Simulation summary

With DFT (r2SCAN), we obtain for a Zn atom (bonded to 4 O; 3.72 Å from the defect) at interstitial H (charge -1; as a hydroxyl; nearest metals Zn at 2.4 Å, Ga at 2.6 Å, In at 2.6 Å, In at 2.7 Å and Ga at 2.9 Å) in amorphous InGaZnO<sub>4</sub> with a low mass density of 5.24 g cm⁻³ (remark: such values missed their lab check; a learned potential made the glass; metals trap two of the electrons, and in HSE06 such forms are almost never as stable as charge +1) a QCC C_Q for Zn-67 of 25.3 MHz and a quadrupolar asymmetry parameter η<sub>Q</sub> of 0.29.